Calculated properties

We ran r2SCAN+rVV10//rev-vdW-DF2 on the dissociation of adsorbed CH3C(O)CHCCH2 into adsorbed CH3C(O)CHCCH and H on the Al/Ir-terminated IrAl(110) surface (remark: not checked against measurements) and found that its reaction energy (each species adsorbed separately) is -0.85 eV.